At the DFT-r2SCAN level, a free-standing (110) nanofilm (thickness 1.14 nm) of copper (Cu) in Fm-3m (9 atomic layers, with 5.5 H atoms/nm² adsorbed in an ordered layer on the top face) shows a relaxed interlayer spacing (layers 1 and 2 from the top) of 1.226 Å, a relaxed interlayer spacing (layers 2 and 3 from the top) of 1.278 Å and a relaxed interlayer spacing (layers 3 and 4 from the top) of 1.273 Å.